HSE gives Rb2PbUSe4 (No. 10) a calculated band gap of 2.1 eV. r²SCAN gives Mg6Ag2In (No. 71) a calculated band gap of 0.0 eV. HSE predicts that C16H15FN2O4 (No. 2) has a calculated band gap of 4.2 eV. HSE gives CsCrP2SeS6 (No. 5) a calculated band gap of 3.1 eV. r²SCAN gives CaFe5P3 (No. 63) a calculated band gap of 0.0 eV. HSE gives C5H3BrOS (No. 14) a calculated band gap of 3.5 eV. HSE gives RaSrN4 (C2) a calculated band gap of 0.5 eV. r2SCAN+rVV10 predicts that K2CdNpSe4 (No. 10) has a calculated band gap of 0.9 eV.